First-principles data

Compound	System	Method	Remark	Result
otherwise H-covered Ge(001)-2×1	reaction SiHCl3(g) → SiHCl2* + Cl* (dissociative adsorption; SiHCl2 goes to the Ge atom and Cl to the Si atom) at the two atoms of one dimer (bare Ge and bare Si), 2.56 nm² cell	HSE06-D3(BJ)//r2SCAN+rVV10 with a ωB97M-V cluster correction	r2SCAN+rVV10 missed its lab check on barriers	E_a (relative to the adsorbed state) 0.39 eV; energy of the transition state above the separated reactants -0.21 eV; reverse barrier 2.06 eV; max(E_j − E_i) over all states i and later states j of the reaction path 0.39 eV
a-Si3N4 with 4.3 NH2/nm² and 4.3 NH/nm²	reaction [C11H19O2]* + MoCl5 → Cl* + [C11H19O2]MoCl4 at a full inhibitor layer of 2,2,6,6-tetramethyl-3,5-heptanedione (enol) (bound by Hthd + NH2* → C11H19O2* + NH3; 1.7 per nm²), less one molecule per cell,, 1.16 nm² supercell	optB88-vdW//r2SCAN+rVV10	not checked against measurements; a higher saddle may lie on the way; from a constrained structure, not a true saddle; its edge-sharing tetrahedra may be unusually reactive; one patch of a glass that a learned potential made; the adsorbed precursor is ionized, so this holds only at about one per cell; the reference layer relaxed to a lower form; the slab has a lower form	activation energy E_a referenced to the adsorbed state 3.58 eV
otherwise clean silicon(001)-2×1, strained by +1.5% in-plane	reaction SiH2Cl* → SiH2* + Cl* (decomposition of an adsorbed fragment; the group's Cl moves to a surface Si atom that is three or more bonds from its site, and its Si atom bonds to a surface Si atom that is two bonds from its site) at the two atoms of one dimer (Si-SiH2Cl and Si-Cl), 2.44 nm² surface cell	r2SCAN+rVV10	this method missed its lab check on barriers; a bare dimer is flat rather than buckled in some state; on this stretched face a flat dimer may be lower; the path was followed in a higher electronic state	E_a (relative to the path's starting point) 0.86 eV; reverse barrier 1.60 eV; max(E_j − E_i) over all states i and later states j of the reaction path 0.86 eV
hydroxylated low-cristobalite SiO2(101) with 4.9 non-geminal silanols per nm²	etch step (*O)3Si(OH) + HCl(g) + H2O(g) → (*O)3SiCl + H2O(g) + H2O(g) (HCl replacing OH, with H2O as the proton's relay), 1.63 nm² surface cell	rev-vdW-DF2//r2SCAN+rVV10	r2SCAN+rVV10 missed its lab check on barriers; a higher saddle may lie on the way; the saddle covers only a later part of the step	activation energy E_a, referenced to the adsorbed state 1.41 eV; ΔE_TS (relative to the separated reactants) 0.12 eV; largest cumulative energy rise from any state to a later one on the reaction and desorption pathway 1.47 eV
Si52N56H16 model of Si-rich a-SiN:H with 13% hydrogen content	reaction Si-N + NH3 → Si-NH2 + H-N of one molecule with one Si-N bond, mean value for 3 representative bonds	r2SCAN on r2SCAN+rVV10 geometries	barely checked against measurements; the glass is a bond-switching model; probably about 0.2 eV too low, to judge by coupled cluster on molecules; many such bonds gave no path; at some sites the attacked bond doesn't fully break; at some sites a higher saddle may lie on the way; at some sites it includes the molecule's move from another atom, where it may react more easily	reaction barrier measured from the molecule's most stable state beside the bond 2.71 eV
Mo(110) surface, no adsorbates or surface termination groups	reaction AlMe2(OiPr) → AlMe(OiPr)* + Me* (dissociative adsorption), 1.12 nm² surface cell	r2SCAN+rVV10	this method missed its lab check on barriers; a higher saddle may lie on the way; the saddle covers only a later part of the step	E_a (relative to the path's starting point) 0.09 eV; energy of the transition state above the separated reactants -2.96 eV; reverse barrier 0.31 eV
H-covered InP(001)-2×2	reaction AsH3(g) + H* → AsH2* + H2(g) (exchange with a surface group; the molecule's H atom bonds to the surface group's H atom, and the rest of the molecule stays on the surface) at a surface P atom, one H per dimer, 1.39 nm² cell	RPBE//r2SCAN+rVV10	not checked against measurements	E_a (relative to the adsorbed state) 1.38 eV; energy of the transition state above the separated reactants 1.52 eV; energy barrier of the reverse surface reaction, from adsorbed products 0.93 eV; max(E_j − E_i) over all states i and later states j of the reaction path, including the desorbed state 1.52 eV
Ge(001)-(2×1) with no spectator adsorbates around the reaction site	reaction PH2* → PH* + H* (decomposition of an adsorbed fragment; the group's H moves to a surface Ge atom that is two bonds from its site, and its P atom bonds to a surface Ge atom that is two bonds from its site) at the two atoms of one dimer (Ge-PH2 and Ge-H), 2.56 nm² surface cell	rev-vdW-DF2//r2SCAN+rVV10	r2SCAN+rVV10 missed its lab check on barriers; a bare dimer is flat rather than buckled in some state; a spin crossing wasn't calculated	forward activation energy 1.36 eV; reverse barrier 0.63 eV
amorphous Ta2O5 with 4.7 OH per nm²	reaction C5H13O3Si* + H2 → C5H14O3Si + H* at a full inhibitor layer of trimethoxy(propyl)silane (bound by Si(nPr)(OMe)3 + H* → SiC5H13O2* + CH4O; 1.6 per nm²), 1.27 nm² cell	HSE06-D3(BJ)//r2SCAN+rVV10	r2SCAN+rVV10 missed its lab check on layers' densities and losses; one patch of a glass that a learned potential made; the slab has a lower form	activation energy E_a referenced to the adsorbed state 1.87 eV; saddle-point energy relative to the isolated reactants 1.77 eV; energy change of reaction from isolated reactants to adsorbed products 1.63 eV; overall reaction energy, separated reactants to separated products 3.12 eV; E_des of the gaseous product 1.49 eV
clean Si(001)-(2×1)	reaction GeH4(g) → GeH3* + H* (dissociative adsorption; GeH3 goes to the C atom and H to the Si atom) at the two atoms of one dimer (bare Si and bare C), 2.36 nm² surface cell	HSE06-D3(BJ)//r2SCAN+rVV10	r2SCAN+rVV10 missed its lab check on barriers	E_a (relative to the adsorbed state) 0.26 eV; energy of the transition state above the separated reactants -0.28 eV; reverse barrier 1.97 eV; max(E_j − E_i) over all states i and later states j of the reaction path 0.26 eV
amorphous Al2O3 with 7.2×10¹⁴ OH/cm²	reaction O-H* + Ru(EtCp)(NC4H4) → O-Ru(EtCp)* + pyrrole (Ru(EtCp)(NC4H4) = (ethylcyclopentadienyl)(pyrrolyl)ruthenium), 1.11 nm² supercell	rev-vdW-DF2//r2SCAN+rVV10	r2SCAN+rVV10 missed its lab check on barriers; a lower path may exist; one patch of a glass that a learned potential made; the slab has a lower form	activation energy E_a referenced to the adsorbed state 1.78 eV; saddle-point energy relative to the isolated reactants -0.06 eV
hydroxylated monoclinic ZrO2(-111), with 4.5 bridging OH per nm²	reaction HfCp2Cl2 → Hf(C5H5)2Cl* + Cl* (HfCp2Cl2 = dichlorobis(cyclopentadienyl)hafnium), 1.33 nm² cell	optB88-vdW//r2SCAN+rVV10	r2SCAN+rVV10 missed its lab check on barriers; includes a rearrangement of the surface	activation energy E_a referenced to the adsorbed state 0.15 eV
hydroxylated monoclinic HfO2(-111) with 2.3 terminal and 2.3 bridging OH/nm²	reaction O-H* + MoOCl4 → O-MoOCl3* + HCl (first ligand exchange), 1.31 nm² surface cell	RPBE//r2SCAN+rVV10	r2SCAN+rVV10 missed its lab check on barriers; a lower path may exist	E_a (relative to the adsorbed state) 0.62 eV; energy of the transition state above the separated reactants 0.63 eV; energy barrier of the reverse surface reaction, from adsorbed products 0.59 eV
fivefold-coordinated site on the α-AlF3 (01-12) surface	ligand transfer F* + BCl3 → Cl* + BFCl2, which hands Cl to a top Al atom (originally bonded to 5 F), 1.92 nm² surface cell	ωB97M-V//r2SCAN+rVV10	r2SCAN+rVV10 missed its lab check on barriers; a lower path may exist; the saddle may be that of another motion	activation energy E_a, referenced to the adsorbed state 0.44 eV; ΔE_TS (relative to the separated reactants) -0.63 eV; transition-state energy relative to the adsorbed products 0.01 eV
bare (110) face of tungsten	reaction MeSO3H → CH3O3S* + H* (by C-H scission; MeSO3H = methanesulfonic acid), 1.13 nm² supercell	r2SCAN+rVV10	this method missed its lab check on barriers; a lower path may exist; a lower, reacted state exists	activation energy E_a referenced to the adsorbed state 0.57 eV
otherwise hydrogen-terminated silicon (001)-(2×1) with one gallium atom just below the adsorption site	reaction Cl* + H* → HCl(g) (recombinative desorption) at the two atoms of one dimer (Si-Cl and Si-H), 2.36 nm² surface cell	HSE06-D3(BJ)//r2SCAN+rVV10	r2SCAN+rVV10 missed its lab check on barriers	forward activation energy 2.09 eV; energy barrier of the reverse surface reaction, from adsorbed products 0.19 eV; max(E_j − E_i) over all states i and later states j of the reaction path, including the desorbed state 2.14 eV